Calculated properties

Within DFT-r2SCAN, the β-Sn STGB with boundary plane (101) and tilt axis [010] (remark: r2SCAN puts another bulk phase lower) is found to have a shortest Sn–Sn interatomic distance of 2.93 Å.